Simulation summary

Cd3Te2S (Cc), temperature: 300, mass of: S, mass: 127.6
functional: Boltzmann equation in r2SCAN, with S's mass set to 127.6
coherence fraction κC/(κP + κC) at 300 K from r2SCAN BTE calculations with one element's mass modified: 4.01 %
four-phonon contribution to the total scattering rate of heat-carrying phonons at 300 K with one element's mass modified (BTE, r2SCAN): 22.4 %
mean free path above which phonons carry half of the heat at 300 K (Boltzmann transport equation, r²SCAN, altered mass for one element): 123.3 nm
lattice thermal conductivity along the a axis at 300 K from the Boltzmann transport equation in r2SCAN with the atomic mass of one element changed: 4.00 W/(m K)
phonon thermal conductivity along the b axis at T = 300 K from r²SCAN Boltzmann transport calculations with the mass of one atomic species modified: 3.90 W/(m K)
r²SCAN Boltzmann transport lattice thermal conductivity κ_lat along c at 300 K with an artificial mass for one element: 4.05 W/(m K)

SrBiO3 (100) surface (P21/c)
functional: r2SCAN meta-GGA
surface energy γ: 0.7 J m⁻²

ScNi4Sn (F-43m)
functional: r2SCAN meta-GGA
bulk modulus B0: 167 GPa

Mg2ZrN2 (P-3m1)
functional: r2SCAN meta-GGA
resistivity ρ at 300 K: 17 uOhm cm

Y4Bi3Te (I4/mmm)
functional: r2SCAN meta-GGA
spectral width of the transparent region above the lowest plasmon frequency: 0.00 eV
hyperbolic bandwidth: 0.00 eV
CIELAB chroma C*ab: 1
lightness index L*: 68.3
CIE a*: -1
yellowness (b*): 0.0

Hg2BeTe3 (Imm2)
functional: r2SCAN meta-GGA
max. k_t²: 0.1 %
maximum longitudinal piezoelectric strain coefficient: 3.0 pC/N
maximum longitudinal piezoelectric stress coefficient: 0.14 C/m2
max. clamped-film piezoelectric constant e31,f: 0.20 C/m2
highest longitudinal piezoelectric g constant: 19.5 mV m/N
max. harvester FoM e31,f²/ε: 0.3 GPa

ZrGe2O6 (Pbcn)
functional: r2SCAN meta-GGA
formation energy: -2.4 eV/atom

MgAs2O6 (10-11) surface (P-31m)
functional: r2SCAN meta-GGA
surface energy γ: 1.1 J m⁻²

ZnIn2GeN4 (I-42m)
functional: AMSET without the carriers' screening of phonons (r2SCAN's bands fitted to HSE06's, with spin-orbit coupling)
Fröhlich scattering fraction for holes in the impurity-free crystal at 600 K: 91 %
p-type power factor anisotropy at 600 K (AMSET, best-axis peak over worst-axis value at the same doping): 1.3
peak thermoelectric power factor (PF) for holes along the most favorable axis calculated with AMSET at 600 K: 24.5 μW/(cm K²)
AMSET-predicted p-type electrical conductivity at a carrier density of 10¹⁹ cm⁻³ and T = 600 K: 15 S/cm
μp from AMSET at 600 K and 10¹⁹ holes/cm³: 10 cm2/V·s

MgAl2GeN4 (Pmn21), temperature: 300
functional: GGA-PBEsol
κL along the c axis at 300 K from the phonon BTE with PBEsol: 81.13 W/(m K)

Sc3BO6 (Cmc21)
functional: BSE on r2SCAN
O K-edge XLD: 0.94 Mb
energy of the first O K-edge peak below the conduction band minimum (BSE): 0.8 eV

tetragonal garnet CaGeO3
functional: r2SCANh
calculated smallest valence-to-conduction band separation at the same k-point: 4.51 eV
crystal density: 4.44 g/cm3
formation energy with respect to competing phases: -9 meV/atom
experiment: density = 4.44 g/cm³ (garnet)